{"compound": "KRb3Al4As4O2", "space_group": "P1", "method": "mBEEF", "remark": "doubtful: it includes the strain energy of another functional's geometry", "energy relative to the composition-weighted average of Rb2Al2As2O and K2Al2As2O in their C2/m forms [meV atom⁻¹]": 1.860}
{"compound": "ordered Rb2S0.5Se0.5", "space_group": "P4/mmm", "system": "Cl_S, 12.5% Cl", "method": "DFT (PBEsol)", "remark": "doubtful: the moment doesn't fit the electron count, so bands are partly filled on this k-mesh", "net μ_spin per cell [μB]": 0.750, "largest on-site spin moment [μB]": 0.015}
{"compound": "Ge2SiC", "space_group": "Pm", "system": "P substituting for Si (next to 3 C), 1 in 6", "method": "SG4", "remark": "doubtful: it includes the strain energy of another functional's geometry", "substitution energy E_sub [eV]": 1.59}
{"compound": "Al3In2P3Sb2", "space_group": "Imm2", "method": "DFT (PBEsol)", "electron effective mass [mₑ]": 0.11}